{"compound": "LiZr3", "space_group": "P6_3/mmc, No. 194", "method": "PET-OMAD-S (machine-learned potential)", "volume [Å³/atom]": 20.3}
{"compound": "BaCuSn3", "space_group": "I4mm, No. 107", "system": "+1% (100) biaxial strain, out-of-plane dimension fixed", "method": "r²SCAN", "remark": "without LO-TO splitting", "highest zone-center phonon frequency [cm-1]": 157}
{"compound": "Ti2Pt2GeC", "space_group": "R3m", "method": "rSCAN", "hole mass (harmonic mean over directions) [m_e]": 0.505}
{"compound": "YAu4Sn", "space_group": "P6/mmm, No. 191", "method": "GGA-PBEsol", "density of states within about 0.2 eV of the Fermi level [states/eV per atom]": 0.439, "shear modulus (Hill average) [GPa]": 16.31, "Young's modulus (Hill average) [GPa]": 46.61, "elastic constant C11 [GPa]": 162.3, "elastic constant C12 [GPa]": 136.5, "elastic constant C13 [GPa]": 75.06}
{"compound": "Zr2MoMg", "space_group": "P4/mmm, No. 123", "method": "GGA-PBEsol", "density of states within about 0.2 eV of the Fermi level [states/eV per atom]": 0.934, "mean Fermi velocity [10⁵ m/s]": 3.293, "Drude plasma energy (mean over directions) [eV]": 4.286, "Drude plasma energy (in the basal plane) [eV]": 4.458, "Drude plasma energy (along c) [eV]": 3.921, "resistivity times mean free path, ρλ (mean over directions) [10⁻¹⁶ Ω m²]": 11.53}
{"compound": "K2Sn2PSb", "space_group": "P3m1, No. 156", "method": "GGA-PBEsol", "lowest optical phonon at the zone centre (negative if imaginary) [cm⁻¹]": 36.29}
{"compound": "BiSb3Se6", "space_group": "Pm", "method": "DFT-LDA", "volume [Å³/atom]": 25.9}
{"compound": "ordered Hf0.5Zr0.5O2", "space_group": "Pmmn, No. 59", "system": "[010]–[100] shear strain: +1.5%", "method": "GGA-PBEsol", "energy relative to the unstrained cell [meV/atom]": 1.345, "shear stress [GPa]": 2.607}
{"compound": "wolframite-type ScNbO4", "space_group": "P2/c", "method": "LAK", "remark": "doubtful: it includes the strain energy of another functional's geometry", "formation energy [eV/atom]": -3.47}
{"compound": "CrMo2Ru6Si3", "space_group": "Immm", "method": "HSE", "remark": "doubtful: the cell isn't fully relaxed", "net magnetic moment [μB/atom]": 0.50}
{"compound": "AsTaO4", "space_group": "Pnc2, No. 30", "method": "GGA-PBEsol", "volume [Å³/atom]": 12.4}
{"compound": "Y2CF2", "space_group": "P-3m1, No. 164", "method": "DD-RSH-CAM", "calculated band gap [eV]": 2.32}
{"compound": "SiS2", "space_group": "P4_2/nmc, No. 137", "system": "with the lattice vectors of GeS2", "method": "r²SCAN+D3(BJ)", "mean distance to the nearest neighbour [Å]": 2.173, "mean distance from the Si site to its 4 nearest neighbours [Å]": 2.173}
{"compound": "GdYIr3Ga", "space_group": "R3m, No. 160", "system": "under 4 GPa pressure", "method": "PBEsol+U", "calculated band gap [eV]": 0.00}
{"compound": "CsNaAg2Se2", "space_group": "P-3m1, No. 164", "method": "r²SCAN", "volume [Å³/atom]": 26.8}
{"compound": "Ca3CdF8", "space_group": "Pm-3m, No. 221", "method": "DFT-LDA", "energy of mixing from CaF2 and CdF2 in the Fm-3m structure [meV/atom]": 3.073}